At the HSE06 level, a (100)-oriented orthorhombic BaBF5 surface (Pmn2_1, No. 31) (12.4 Å thick layer) shows a mean nearest-neighbor separation of 1.735 Å, a separation of the film's two opposite outermost atomic planes of 12.57 Å and a min. internuclear distance of 1.361 Å. At the rVV10 level, a freestanding sheet of monoclinic V2MnS6 (C2/m, No. 12) (1L nanosheet) (remark: doubtful) shows a mean nearest-neighbor separation of 2.323 Å, a thickness d from the bottommost to the topmost atom of 2.967 Å, a lattice parameter a of 3.225 Å and a lattice parameter b of 16.68 Å. At the r2SCAN level, a (110)-oriented cubic InMgSrBa surface (F-43m, No. 216) (5.8 Å thick layer) shows a mean nearest-neighbor separation of 3.301 Å, a separation of the film's two opposite outermost atomic planes of 4.197 Å and a min. internuclear distance of 3.205 Å. According to r²SCAN+D3(BJ), a sheet of Hf3S2SeTe3 (P31m) (2 layers) has a mean nearest-neighbor separation of 2.666 Å, a thickness d from the bottommost to the topmost atom of 9.780 Å and a mean layer spacing of 6.458 Å. According to rVV10, a freestanding sheet of rhombohedral Mn2SSe2 (R-3m, No. 166) (2-layer-thick film) has a mean nearest-neighbor separation of 2.520 Å, a thickness d from the bottommost to the topmost atom of 14.84 Å and a mean layer spacing of 8.898 Å. According to r2SCAN, a (010)-oriented orthorhombic Ga3La3Ge surface (Imm2, No. 44) (11.1 Å thick layer) has a mean nearest-neighbor separation of 2.795 Å, a separation of the film's two opposite outermost atomic planes of 9.053 Å and a min. internuclear distance of 2.487 Å. According to HSE06, a (010)-oriented monoclinic BiCuBaSe3 surface (P2_1/m, No. 11) (8.3 Å thick layer) has a mean nearest-neighbor separation of 2.666 Å, a separation of the film's two opposite outermost atomic planes of 6.872 Å and a min. internuclear distance of 2.390 Å. According to PBEsol, the (100) surface of HoSF (P4/nmm) (7.5 Å film) has a mean nearest-neighbor separation of 2.389 Å, a separation of the film's two opposite outermost atomic planes of 7.181 Å and a min. internuclear distance of 2.192 Å. According to r2SCAN, the (100) surface of RbMoPO5Cl (P4/nmm) (9.7 Å film) has a mean nearest-neighbor separation of 1.813 Å, a separation of the film's two opposite outermost atomic planes of 8.931 Å and a min. internuclear distance of 1.478 Å. According to PBEsol, a (010)-oriented orthorhombic NiYbC2 surface (Amm2, No. 38) (4.5 Å thick layer) has a mean nearest-neighbor separation of 1.731 Å. According to r2SCAN, a (010)-oriented orthorhombic IrLaCa2 surface (Pnma, No. 62) (14.4 Å thick layer) has a mean nearest-neighbor separation of 2.862 Å, a separation of the film's two opposite outermost atomic planes of 13.04 Å and a min. internuclear distance of 2.658 Å. At the r2SCAN level, a (11-20)-oriented hexagonal InNb4B2P surface (P-6m2, No. 187) (4.9 Å thick layer) shows a mean nearest-neighbor separation of 2.316 Å, a separation of the film's two opposite outermost atomic planes of 3.694 Å and a min. internuclear distance of 2.134 Å. At the r2SCAN level, a (100)-oriented GdFeO3-type TiLaO3 surface (8.4 Å thick layer) shows a mean nearest-neighbor separation of 2.032 Å, a separation of the film's two opposite outermost atomic planes of 7.427 Å and a min. internuclear distance of 1.832 Å. According to r2SCAN, a (001)-oriented orthorhombic PtVB surface (Cmcm, No. 63) (5.8 Å thick layer) has a mean nearest-neighbor separation of 2.030 Å, a separation of the film's two opposite outermost atomic planes of 4.425 Å and a min. internuclear distance of 1.718 Å. According to r2SCAN, a (001)-oriented VInO4-V surface (4.9 Å thick layer) has a mean nearest-neighbor separation of 1.768 Å, a separation of the film's two opposite outermost atomic planes of 4.650 Å and a min. internuclear distance of 1.696 Å. At the r2SCAN level, a (110)-oriented monoclinic Ir3Se2Te4 surface (C2/m, No. 12) (11.6 Å thick layer) shows a mean nearest-neighbor separation of 2.515 Å, a separation of the film's two opposite outermost atomic planes of 11.22 Å and a min. internuclear distance of 2.329 Å. At the PBEsol level, a (11-20)-oriented trigonal SnPbMgS3 surface (P3m1, No. 156) (9.9 Å thick layer) shows a mean nearest-neighbor separation of 2.577 Å, a separation of the film's two opposite outermost atomic planes of 8.326 Å and a min. internuclear distance of 2.400 Å. According to HSE06, a (110)-oriented TiO2-II surface (Pbcn, No. 60) (10.5 Å thick layer) has a mean nearest-neighbor separation of 1.839 Å, a separation of the film's two opposite outermost atomic planes of 9.234 Å and a min. internuclear distance of 1.781 Å. At the r2SCAN level, a (100)-oriented tetragonal Ga2CuLaMg surface (I-4m2, No. 119) (8.5 Å thick layer) shows a mean nearest-neighbor separation of 2.595 Å, a separation of the film's two opposite outermost atomic planes of 6.312 Å and a min. internuclear distance of 2.454 Å. According to PBEsol, a slab cut parallel to the (110) plane of InP (thickness ~10 Å, Sb replacing the outermost P atoms) has a mean nearest-neighbor separation of 2.563 Å, a thickness d from the bottommost to the topmost atom of 9.516 Å and a separation between a replacement atom and the closest atom in the rest of the thin film of 2.731 Å. According to r2SCAN, the (11-20) surface of TiTa2WN4 (P3m1) (5.8 Å film) has a mean nearest-neighbor separation of 2.064 Å, a separation of the film's two opposite outermost atomic planes of 4.244 Å and a min. internuclear distance of 1.971 Å. According to r2SCAN, a (110)-oriented tetragonal Zn3WZr4 surface (P4/mmm, No. 123) (9.5 Å thick layer) has a mean nearest-neighbor separation of 2.821 Å, a separation of the film's two opposite outermost atomic planes of 7.342 Å and a min. internuclear distance of 2.763 Å. At the PBEsol level, a slab cut parallel to the (110) plane of Al2MnCr (thickness ~10 Å, Cd replacing the outermost Al atoms) shows a mean nearest-neighbor separation of 2.371 Å, a thickness d from the bottommost to the topmost atom of 9.816 Å and a separation between a replacement atom and the closest atom in the rest of the thin film of 2.665 Å. According to r2SCAN, the (11-20) surface of Zr2PtPdGa2 (P-6m2) (11.2 Å film) has a mean nearest-neighbor separation of 2.660 Å, a separation of the film's two opposite outermost atomic planes of 9.431 Å and a min. internuclear distance of 2.525 Å. At the r2SCAN level, the (100) surface of Fe2Pd8Au (C2/m) (13.2 Å film) shows a mean nearest-neighbor separation of 2.581 Å, a separation of the film's two opposite outermost atomic planes of 11.96 Å and a min. internuclear distance of 2.428 Å. At the r2SCAN level, a (100)-oriented orthorhombic Zr3GeO surface (Cmcm, No. 63) (7.0 Å thick layer) shows a mean nearest-neighbor separation of 2.322 Å, a separation of the film's two opposite outermost atomic planes of 5.633 Å and a min. internuclear distance of 2.182 Å. At the r2SCAN level, a (11-20)-oriented rhombohedral InSbSe2 surface (R-3m, No. 166) (18.7 Å thick layer) shows a mean nearest-neighbor separation of 2.832 Å, a separation of the film's two opposite outermost atomic planes of 17.33 Å and a min. internuclear distance of 2.665 Å. According to r2SCAN, the (101) surface of HgS (P42/mnm) (14.4 Å film) has a mean nearest-neighbor separation of 2.354 Å, a separation of the film's two opposite outermost atomic planes of 12.74 Å and a min. internuclear distance of 2.347 Å. According to PBEsol, a (110)-oriented tetragonal Ni2Fe3Mn surface (P4mm, No. 99) (8.0 Å thick layer) has a mean nearest-neighbor separation of 2.382 Å, a separation of the film's two opposite outermost atomic planes of 6.164 Å and a min. internuclear distance of 2.341 Å. At the r2SCAN level, the (11-20) surface of V3CoNi2Si3 (P3m1) (5.6 Å film) shows a mean nearest-neighbor separation of 2.271 Å, a separation of the film's two opposite outermost atomic planes of 3.985 Å and a min. internuclear distance of 2.212 Å. At the r2SCAN level, a (11-20)-oriented trigonal Pd2ZrBaSb2 surface (P-3m1, No. 164) (9.1 Å thick layer) shows a mean nearest-neighbor separation of 2.783 Å, a separation of the film's two opposite outermost atomic planes of 7.335 Å and a min. internuclear distance of 2.607 Å. At the PBEsol level, a (101)-oriented tetragonal Ti2Sm2O5S2 surface (I4/mmm, No. 139) (3.7 Å thick layer) shows a mean nearest-neighbor separation of 2.085 Å, a separation of the film's two opposite outermost atomic planes of 2.607 Å and a min. internuclear distance of 1.760 Å.